Computed values

r2SCAN+rVV10 run on AlB2N3 (C2/m), at 1 GPa finished: a-axis lattice constant = 13.43 angstrom, length of lattice vector b = 2.657 angstrom, c = 8.007 angstrom, crystal density = 2.502 g/cm3, average distance from each atom to its closest neighbor = 1.485 angstrom, minimum first-shell coordination distance d_min of N = 1.408 angstrom
DFT-HSE06 run on MoNi₂ (P6/mmm) finished: average DOS within approximately ±0.2 eV of the Fermi level = 0.511 states/eV per atom, mean carrier speed at the Fermi energy = 6.941 10⁵ m/s
PET-OMat-S (machine-learned potential) run on Mn2Fe3Co3 (R-3m) finished: ΔE_f = 0.07 eV atom⁻¹
PET-MAD-S 1.6 (machine-learned potential) run on AuCd-type MoPt, under biaxial strain of +3% in the (001) plane, other dimensions fixed finished: strain energy = 52.77 meV/atom, mean in-plane stress σ_∥ (positive = tensile) = 17.76 GPa
MACE-MPA-0 (machine-learned potential) run on NbMoC2 (P-6m2) finished: isotropic shear modulus μ (Hill approximation) = 113.0 GPa, polycrystalline Young's modulus (Hill) = 307.7 GPa, elastic stiffness constant C11 = 527.9 GPa, elastic stiffness constant C12 = 254.1 GPa, elastic stiffness constant C13 = 277.4 GPa, elastic stiffness constant C33 = 681.6 GPa
DFT-r2SCAN run on IrAg₆ (I4/mmm) finished: computed VBM–CBM gap = 0.00 eV
MN15-L run on MnGaSn (I4/mmm), magnetic ordering: ferromagnetic finished: average DOS within approximately ±0.4 eV of the Fermi level = 0.407 states/eV per atom, spin polarization P close to the Fermi level = -30.25 %, maximum local spin moment = 3.642 μB
DFT (LDA) run on PdO₂F (C222₁), biaxial ε_∥ = +1.5%, (010) plane finished: average DOS within approximately ±0.2 eV of the Fermi level = 0.494 states/eV per atom
DFT-PBEsol run on K₄CdZnSn₂ (C2/m) (remark: doubtful: the gap is so narrow that the bands may be crossed or inverted) finished: computed VBM–CBM gap = 0.10 eV
DFT-r2SCAN run on PtZn8 (I4/mmm), -1% biaxial strain in the (001) plane finished: out-of-plane strain ε_⊥ for the (001) orientation = 1.372 %
DFT-PBEsol run on CsUZrTe₅ (Pmma) (remark: doubtful) finished: magnetization M = 0.21 μB/atom
r2SCAN+D3(BJ) run on 4H-tin disulfide (P6₃mc), under an applied pressure of 4 GPa finished: mean atomic volume = 20.9 Å³/atom